Simulation summary

Calculations on the reaction Si-O + HBr → Si-Br + H-O of one molecule with one Si-O bond in Hf2Si2O5N2 in the amorphous state (local environment of one typical 1.59 Å bond: 4 O around the attacked Si, 1 Si and 1 Hf around the departing O, with a 129° bond angle at the latter) with r²SCAN+rVV10 (remark: this method missed its lab check on reaction energies; a learned potential made the glass; other bonds change too; the search is unsure in glasses with a metal; the molecule splits at another bond first; the attacked bond doesn't fully break) yield a reaction energy relative to the gas-phase molecule and the pristine glass (negative = exothermic) of 0.68 eV.
Calculations on an In atom (with a share of the trapped electrons; neighbours O at 2.14, 2.16, 2.17 and 2.28 Å; nearest metal In at 2.95 Å; 1.53 Å from the defect) at an O vacancy with one H 3.4 Å away (charge -1; as H on metal; the missing O was bonded to 2 In, 1 Ga and 1 Zn; the metals nearest to the vacant site are In at 1.5 Å, In at 1.8 Å, In at 2.6 Å, In at 2.8 Å and Ga at 3.4 Å) in In-Ga-Zn oxide (amorphous, 2:3:1 metal atomic ratio) with r²SCAN (remark: not checked against measurements; a learned potential made the glass; metals trap two of the electrons, and in HSE06 such forms are almost never as stable as charge +1; without the cell's charged background, about 0.2 eV higher per unit of positive charge; with the core hole its sign may differ) yield an initial-state In 1s core-level shift (CLS) from the mean In binding energy in the defect-free film of 0.23 eV and a defect-induced initial-state shift in the In 1s binding energy of the same atom of 0.62 eV.
Calculations on a substitutional Hg impurity at the Mg site in MgO (magnesia) (charge +2, spin 1, about Oh symmetry, nucleus: O with 5 Mg at 2.13 to 2.16 Å and 1 Hg at 2.15 Å, 2.15 Å from the atom with the most spin, mean of 6 alike) with DD-PBE0 on HSE06 geometries yield an isotropic ¹⁷O HFCC of -20.5 MHz, a ¹⁷O anisotropic HFCC A_aniso (A∥ = A_iso + 2A_aniso) of -21.9 MHz, a nuclear quadrupole coupling constant of ¹⁷O of -7.45 MHz and a N↑ − N↓ in the atom's Voronoi cell of 0.249 electrons.
With harmonic transition-state theory on RPBE//rev-vdW-DF2, we obtain for H2(ads) → 2 H(ads) on Ir(211) with 9.1 preadsorbed O atoms per nm² (periodic surface cell of 1.09 square nanometres) (remark: a pose with a barely broken bond is lower; an adsorbed state may be short-lived; the layer has a lower arrangement that the search missed; the search may have missed a lower arrangement of the layer; the saddle is mainly another motion than the bond's breaking) a log10 of the forward rate constant in s⁻¹ at 200 °C of 7.8, a log10 of the forward rate constant in s⁻¹ at 300 °C of 8.5 and a log10 of the forward rate constant in s⁻¹ at 400 °C of 8.9.
With PW6B95-D3(BJ)//ωB97X-D3(BJ), we obtain for gas-phase ligand exchange between InCl3 and SiH2I2 to form InCl2I and SiH2ClI (remark: not checked against measurements) an activation enthalpy ΔH‡ at 298 K for the singlet pathway from isolated reactants of 15.7 kJ/mol.
Calculations on SnO2 (stannic oxide) [P42/mnm] (rutile-type, tension parallel to [110] (other stress components fully relaxed)) with HSE06 on r²SCAN geometries (remark: past the first instability in r2SCAN; on a coarse k-mesh that may miss the band edges) yield a band-gap energy at the highest point of the r2SCAN stress–strain curve of 2.22 eV.
With harmonic transition-state theory on rev-vdW-DF2, we obtain for the reaction Ru(Me-amd)2(CO)2* + O* → Ru(Me-amd)2(CO)* + CO2* on Ru(0001) (Me-amd: N,N'-dimethylacetamidinate) (remark: this method missed its lab check on barriers; the saddle is only one stage's, and another may be higher; a lower path, on which other bonds change too, may exist; the barrier may be far too high, as the path may not begin at the reactant's lowest pose; DFT didn't follow the whole path) a log10(k_f/s⁻¹) at 200 °C, per site at unit coverages of -10.7, a log10(k_f/s⁻¹) at 300 °C, per site at unit coverages of -6.5 and a log10(k_f/s⁻¹) at 400 °C, per site at unit coverages of -3.5.
Calculations on rocksalt MgO with 1 Sc_Mg and 1 N_O per 16 f.u. (most stable configuration found, fully relaxed, I4mm symmetry, pseudocubic a ≤ b ≤ c) with GGA-PBEsol (remark: the same calculation in r2SCAN+rVV10 missed its lab check) yield a soft TO mode frequency for E ∥ a of 377 1/cm, a soft phonon frequency for polarization along b of 377 1/cm, a soft TO mode frequency for E ∥ c of 353 1/cm, a soft-mode dielectric strength normalised to the sum over all polar phonons (E ∥ a) of 0.60, a ratio of the soft-mode dielectric strength to the ionic permittivity along b of 0.60 and a relative weight of the soft mode in the phonon part of the permittivity (E ∥ c) of 0.34.
With harmonic transition-state theory on optB88-vdW//rev-vdW-DF2, we obtain for the rearrangement of Hf(NH3)F* into Hf(NH2)(HF)* on the Hf/N termination of HfN(100) (remark: the same calculation in rev-vdW-DF2 missed its lab check on barriers; probably too high; no saddle, and the path may rise further; a reactant or product has no intact minimum) a log10 of the forward rate constant in s⁻¹ at 200 °C of -9.9, a log10 of the forward rate constant in s⁻¹ at 300 °C of -5.5 and a log10 of the forward rate constant in s⁻¹ at 400 °C of -2.5.
With r²SCAN on r²SCAN+rVV10 geometries, we obtain for reacted SiMe2(NMe2)2 (split into C6H17N2Si (on N and Si) and H (on N)) on pristine β-Si3N4(0001) (at a coverage of 0.67/nm²) (remark: the surface is metastable, as it has a lower form; other products may be lower) an adsorption-induced vacuum level shift ΔE_vac (relative to the surface without adsorbate) of -1.37 eV.
With rev-vdW-DF2, we obtain for the surface reaction AlI3(ads) → AlI2(ads) + I(ads) on RhAl(110) (Al/Rh termination, Al precoverage 15.8 nm⁻²) (periodic surface cell of 1.01 square nanometres) (remark: the surface itself rearranges) a breaking Al-I bond distance at the TS of 3.39 Å, a rigid-slab imaginary frequency at the first-order saddle point, given as a positive number of 30 1/cm, a Bader charge on the adsorbate in the transition state (net) of -1.16 e and a zero-point energy correction to the forward activation energy of 0.00 eV.
Calculations on the gas-phase protolysis WBr2F3 + HF → WBrF4 + HBr with transition-state theory with Eckart tunneling on PBE0-D3(BJ)//ωB97X-D3(BJ) (remark: the same calculation in ωB97M-V missed its lab check on rates; overstated, as the saddle lies below the reactants; strong spin-orbit coupling is left out) yield a common logarithm of the high-pressure limiting rate coefficient in cm³ molecule⁻¹ s⁻¹ at 100 °C of -12.1, a common logarithm of the high-pressure limiting rate coefficient in cm³ molecule⁻¹ s⁻¹ at 200 °C of -12.4, a common logarithm of the high-pressure limiting rate coefficient in cm³ molecule⁻¹ s⁻¹ at 300 °C of -12.6 and a common logarithm of the high-pressure limiting rate coefficient in cm³ molecule⁻¹ s⁻¹ at 400 °C of -12.7.
Calculations on the recoil ejection of As from the surface of bare GaAs(110) (kick 50° from the outward normal at a random open azimuth to the As atom, which has 3 As-Ga bonds to the surface and is outermost, 1.35 nm² cell at 0 K, one trajectory after a recoil of 10.06 eV) with r²SCAN molecular dynamics yield a peak retarding force on the recoiling arsenic atom of 2.16 eV/Å, a vertical rise Δz of As at maximum force of 1.32 Å, an outgoing angle θ_out measured from the normal as the As gets clear of the surface of 60 degrees, an E_∥ of As as it clears the surface of 1.97 eV, a lattice kinetic energy as the departing As atom clears the slab of 1.24 eV and a max. displacement in the slab as the As gets clear of 1.78 Å.
Calculations on the band of the Mo-O stretch of O bonded to Mo and Ti (one mode per cell) at the reacting site before the step MoO2Cl* → MoO2* + Cl* (earlier: MoO2Cl2 dissociates at its bond to Cl) on bare anatase-TiO2(101) (slab model with a cell area of 1.2 nm²) with rev-vdW-DF2 (remark: not checked against measurements) yield a surface-normal component of the infrared intensity per cell of 37 km/mol.
Calculations on NO adsorbed on germanium (100)-(2×1) terminated with one H per dimer atom (coverage 0.78 per nm², reacted: its N on 2 Ge, inserted into a surface bond, and in the surface 1 Ge-Ge bond opened) with RPBE-D3//r²SCAN+rVV10 (remark: not checked against measurements; other products may be lower) yield a reactive adsorption energy from the gas (negative if exothermic) of -0.46 eV.
With r²SCAN, we obtain for the C–vacancy complex in Re (rhenium) [P63/mmc] (C coordinated by 5 Re) a Bader charge on C of -1.15 e and a volume of the C atom's Bader basin of 9.2 Å^3.